{"compound": "hydroxylated α-cristobalite SiO2(101) (single silanols, 4.9 OH/nm²)", "system": "reaction O-Ti(OEt)3* + H → O-Ti(OEt)2* + EtOH (ligand's removal by a hydrogen atom; following O-H* + Ti(OEt)4 → O-Ti(OEt)3* + EtOH; the grafted Ti is bonded to one O of the surface), simulation cell of area 1.63 nm²", "method": "r2SCAN+rVV10", "highest occupied level of the slab (before the step, relative to vacuum) [eV]": -6.82, "lowest unoccupied level of the slab (before the step, relative to vacuum) [eV]": -2.28, "change in the cell's outward dipole (at the transition state, from the surface before the step) [e Å]": -0.08}